crystal	symmetry	case	method	remark	result
single PtSe₂ sheet on a polar monolayer Ga₂S₃ substrate of the α-In₂Se₃ structure type	-	(1×1)/(1×1) cell, lattice mismatch taken up by the polar layer, its dipole and fourfold-coordinated side facing PtSe₂	rev-vdW-DF2	not checked against measurements	energy per unit area required to separate the layers 17.44 meV/Å²; interlayer separation measured between the facing planes of atoms 2.950 Å; electric potential of the vacuum above relative to the vacuum below 1.154 V
4H-SiC	P63mc	interstitial O, net spin 1 μB at charge +1 and 0 μB at charge 0, in a metastable form at charge 0	HISS	other motions may carry the capture; the carrier changes its orbital on the way; from an extrapolated curve; such barriers missed their lab check, and real ones can be far lower	Marcus-theory energy barrier to electron capture, initial charge +1 0.27 eV
amorphous In-Zn mixed oxide with a molar In-to-Zn ratio of 1:3	-	O atom (bonded to 2 In and 2 Zn; 3.39 Å from the defect) at an O vacancy holding one H (charge -1; as H on metal; the missing O was bonded to 1 In and 3 Zn; nearest metals Zn at 1.5 Å, Zn at 1.8 Å, In at 2.0 Å, Zn at 2.5 Å and Zn at 3.1 Å)	HSE06 on r²SCAN geometries	such values missed their lab check; a learned potential made the glass; it may ionize in a larger cell; metals trap two of the electrons, and in HSE06 such forms are almost never as stable as charge +1; the sign means little, as η is near 1	¹⁷O quadrupolar coupling constant C_Q 2.04 MHz
germanium (100) surface in the 2×1 reconstruction with one hydrogen atom at each end of every dimer	-	etch step (*Ge)2(*GeH)GeH + NH3(g) → (*Ge)2GeH(NH2) + *GeH2 (NH3 breaking the Ge-Ge dimer bond), in-plane cell area of 1.28 nm²	HSE06-D3(BJ)//r²SCAN+rVV10 with a ωB97M-V cluster correction	r2SCAN+rVV10 missed its lab check on barriers	E_act (adsorbed reactants → TS) 1.17 eV; transition-state energy relative to the separated reactants 0.95 eV; energy barrier for the reverse reaction 0.67 eV; overall Ea (max. rise from any state to a later state) 1.17 eV